* isolated Mg⁰–Cu⁰ atom pair, ΔE = E_pair − ΣE_atom, lowest electronic state identified: scalar-relativistic Hartree-Fock (remark: not checked against measurements) interaction energy (0.45 Å apart) 939.7 eV, interaction energy (0.5 Å apart) 690.0 eV, interaction energy (0.6 Å apart) 395.9 eV, interaction energy (0.7 Å apart) 241.5 eV, interaction energy (0.8 Å apart) 147.5 eV, interaction energy (0.9 Å apart) 88.99 eV
* aqueous cleavage of the Ti-N bond of Ti(NH2)3-NHTi(NH2)3 (a cluster model of a nitrogen-rich nitride of Ti) by HF, 3 additional explicit H₂O, etchant at 1 mol L⁻¹, path starting with binding of the new group at the metal center: LC-ωPBE-D3(BJ)/SMD//B3LYP-D4 (remark: this method missed its lab check; the metal has fewer neighbors than in many solids, so may react far more easily than its film; the metal may hold too few waters; ωB97M-V's barriers on metals are below measured ones; forms with a further bridge, which can be much lower, were left out) Gibbs energy barrier at 25 °C (largest rise from the reactants or any minimum reached first, even off the path) 49.4 kJ/mol, log10 of the Eyring rate per bond in s⁻¹ (25 °C, 1 mol/L of etchant) 4.1
* an isolated pair of neutral Ir atoms, lowest electronic state found: scalar-relativistic r²SCAN highest occupied orbital energy (1.6 Å apart) -4.64 eV, highest occupied orbital energy (1.8 Å apart) -4.64 eV, highest occupied orbital energy (2 Å apart) -4.83 eV, highest occupied orbital energy (2.2 Å apart) -4.78 eV
* Zn–F bond cleavage in adsorbed ZnF on Ru(0001), leaving Zn* and F*: optB88-vdW//rev-vdW-DF2 (remark: this method puts whole depositions too far uphill) reaction energy (each species adsorbed separately) 0.12 eV